{"formula": "perovskite-type SrZrO3 with 2 Y on the Zr sublattice and 1 vacancy on the O sublattice per 8 formula units", "case": "unstressed, most stable arrangement identified, Pm space group, pseudo-cubic notation with a ≤ b ≤ c", "xc": "DFT-LDA", "remark": "not checked against measurements; includes local shifts around the defects", "mean Zr polar displacement ⟨u_a⟩ [angstrom]": 0.000, "mean Zr polar displacement ⟨u_b⟩ [angstrom]": 0.026, "mean Zr polar displacement ⟨u_c⟩ [angstrom]": 0.029}
{"formula": "perovskite SrZrO3 with 1 substitutional In_Zr and 1 interstitial H in 8 formula units", "case": "zero-stress geometry in P1, lowest-energy atomic arrangement found, axes chosen so that a_pc ≤ b_pc ≤ c_pc", "xc": "r²SCAN+rVV10", "remark": "not checked against measurements; includes local shifts around the defects", "mean Zr polar displacement ⟨u_a⟩ [angstrom]": 0.008, "mean Zr polar displacement ⟨u_b⟩ [angstrom]": 0.005, "mean Zr polar displacement ⟨u_c⟩ [angstrom]": 0.022}
{"formula": "perovskite SrZrO3 with Sr partly replaced by 1 La and 1 K in 8 formula units", "case": "unstressed, most stable arrangement identified, Pm space group, pseudo-cubic notation with a ≤ b ≤ c", "xc": "DFT-LDA", "remark": "not checked against measurements; includes local shifts around the defects", "mean Zr polar displacement ⟨u_a⟩ [angstrom]": 0.000, "mean Zr polar displacement ⟨u_b⟩ [angstrom]": 0.011, "mean Zr polar displacement ⟨u_c⟩ [angstrom]": 0.020}